Simulation summary

When CuNbO3 (R3c, #161) is calculated with r²SCAN+U, the computed VBM–CBM gap is 1.51 eV. When CuNbO3 (C2/m) is measured, the band gap is 2.0 eV (approximate value).
When B2AsP (I-42d) is calculated with HSE06, the formation enthalpy is -0.29 eV/atom.